| Crystal | Symmetry | Case | Functional | Remark | Result |
|---|---|---|---|---|---|
| AuBF₅ | P4/n, tetragonal | - | HSE06+D3(BJ) | doubtful: differences from other cells or methods may come from unequal k-meshes, smearings or other settings | DOS within ~0.4 eV of E_F 0.093 states/eV per atom |
| CrO₂S₃Sb₂ | I4/mmm, tetragonal | AFM stacking of FM (110) layers | DFT (r2SCAN) | - | DOS within ~0.4 eV of E_F 0.417 states/eV per atom; largest single-site spin moment (m_max) 3.036 Bohr magnetons |
| Ta2IrAl3 | P63/mmc | - | DFT (r2SCAN) | - | DOS within ~0.4 eV of E_F 0.491 states/eV per atom |
| Cu₃F₈Te | C222, orthorhombic | - | DFT (PBEsol) | - | DOS within ~0.4 eV of E_F 0.526 states/eV per atom; degree of spin polarisation around E_F -61.49 %; largest single-site spin moment (m_max) 0.305 Bohr magnetons |
| ordered Ta₁.₅Nb₀.₅Si | Cmcm, orthorhombic | - | DFT (PBEsol) | - | DOS within ~0.4 eV of E_F 0.616 states/eV per atom |
| CNb | P6₃/mmc, hexagonal | - | TPSS | - | DOS within ~0.4 eV of E_F 0.386 states/eV per atom |
| LiS₂Sm | R3̄m, rhombohedral | - | DFT (r2SCAN) | - | DOS within ~0.4 eV of E_F 0.567 states/eV per atom; degree of spin polarisation around E_F 98.08 %; largest single-site spin moment (m_max) 4.963 Bohr magnetons |
| Cs₂NiRh₂S₄ | Fmmm, orthorhombic | - | DFT (PBEsol) | - | DOS within ~0.4 eV of E_F 0.637 states/eV per atom; degree of spin polarisation around E_F -5.96 %; largest single-site spin moment (m_max) 0.140 Bohr magnetons |
| HfInRhRu | F4̄3m, cubic | - | LAK | doubtful | DOS within ~0.4 eV of E_F 0.165 states/eV per atom |
| Ti2NbMoS8 | Pmm2 | +2% uniaxial strain along [100], other dimensions held | GFN1-xTB (tight binding) | doubtful: it relaxed to a cell whose proportions differ from the given one's by over 8% | DOS within ~0.4 eV of E_F 0.875 states/eV per atom; longitudinal stress in uniaxial tension (+) or compression (−) 4.950 GPa |
| ordered Pt₂AuIn₀.₅Ga₀.₅ | P4/mmm, tetragonal | - | DFT (PBEsol) | - | DOS within ~0.4 eV of E_F 0.309 states/eV per atom |
| Au₈SnZn₂ | C2/m, monoclinic | - | DFT (LDA) | - | DOS within ~0.4 eV of E_F 0.281 states/eV per atom |
| Cd₃Dy | I4/mmm, tetragonal | uniaxial strain ∥ [110]: +2.4%, transverse dimensions constant | DFT (PBEsol) | - | DOS within ~0.4 eV of E_F 1.417 states/eV per atom; strain energy -14.20 meV per atom; longitudinal stress in uniaxial tension (+) or compression (−) 1.525 GPa |
| Co₂PbSn₃ | Pn3̄m, cubic | - | LDA (VWN) | doubtful | DOS within ~0.4 eV of E_F 0.710 states/eV per atom |
| ordered Hf₀.₇₅Ti₀.₂₅TaSi | Amm2, orthorhombic | +1% isotropic strain within the (001) plane | r2SCAN+SOC | - | DOS within ~0.4 eV of E_F 0.511 states/eV per atom |
| Ir₃Ru₃W₂ | P3̄m1, trigonal | - | hybrid DFT (HSE06) | - | DOS within ~0.4 eV of E_F 0.330 states/eV per atom; polycrystalline shear modulus in the Voigt-Reuss-Hill approximation 237.0 GPa; modulus of elasticity (Hill average) 589.1 GPa; elastic stiffness constant C11 712.7 GPa; elastic stiffness constant C12 216.7 GPa; elastic stiffness constant C13 200.3 GPa |
| HfNbPt₂Te₈ | C2/m, monoclinic | - | hybrid DFT (HSE06) | - | DOS within ~0.4 eV of E_F 0.330 states/eV per atom |
| CsTe₅TiU | Pmma, orthorhombic | +2.4% isotropic strain within the (001) plane | PBEsol+SOC | - | DOS within ~0.4 eV of E_F 0.866 states/eV per atom; largest single-site spin moment (m_max) 1.444 Bohr magnetons; largest magnitude of the atomic orbital moment μ_L 2.045 Bohr magnetons |
| AsS₅W | C2/c, monoclinic | cell parameters taken from WPS₅ | AM05 | - | DOS within ~0.4 eV of E_F 0.392 states/eV per atom |
| NiSe2 | Pa-3 | - | BLYP | - | DOS within ~0.4 eV of E_F 0.618 states/eV per atom |
| Ge₂Mn | P4/mmm, tetragonal | AFM stacking of FM (001) layers | DFT (PBEsol) | - | DOS within ~0.4 eV of E_F 0.637 states/eV per atom; largest single-site spin moment (m_max) 0.699 Bohr magnetons; energy difference ΔE with respect to the ferromagnetically initialised state -1.36 meV per Mn atom |
| CrN₄TiW₂ | P3m1, trigonal | - | DFT (PBEsol) | - | DOS within ~0.4 eV of E_F 0.509 states/eV per atom |
| PtSe₄Ti | P3̄m1, trigonal | - | r2SCAN+D3(BJ) | - | DOS within ~0.4 eV of E_F 0.269 states/eV per atom |
| FeMn₂Pd₉ | P3̄m1, trigonal | cell parameters taken from Mn₂FeNi₉ | rVV10 | - | DOS within ~0.4 eV of E_F 0.883 states/eV per atom; degree of spin polarisation around E_F 16.76 %; largest single-site spin moment (m_max) 3.219 Bohr magnetons |
| AlC₃Cr₂Zr₂ | P6₃/mmc, hexagonal | cell parameters taken from Ti₂Cr₂AlC₃ | DFT (PBEsol) | - | DOS within ~0.4 eV of E_F 0.550 states/eV per atom |
| Ag₆InNi₃Sb | Cm, monoclinic | [010] axis strained uniaxially by -1% | hybrid DFT (HSE06) | - | DOS within ~0.4 eV of E_F 0.310 states/eV per atom |
| Zr4WGe3 | I4/mcm | - | LDA+SOC | - | DOS within ~0.4 eV of E_F 0.612 states/eV per atom |
| Cu₈In₃Sn | R3m, rhombohedral | - | HSE03 | - | DOS within ~0.4 eV of E_F 0.203 states/eV per atom |
| Al₂IrRh₃W₂ | Fmm2, orthorhombic | - | hybrid DFT (HSE06) | - | DOS within ~0.4 eV of E_F 0.219 states/eV per atom |
| AuCdTi₄ | Pmmn, orthorhombic | - | HISS | doubtful: it relaxed to a cell whose proportions differ from the given one's by over 8% | DOS within ~0.4 eV of E_F 0.504 states/eV per atom |
| Nb2WVS8 | Cmmm | - | DFT (PBEsol) | - | DOS within ~0.4 eV of E_F 0.608 states/eV per atom; degree of spin polarisation around E_F 6.22 %; largest single-site spin moment (m_max) 0.532 Bohr magnetons |
| PtPd15 | P-6m2 | - | LAK | - | DOS within ~0.4 eV of E_F 1.982 states/eV per atom |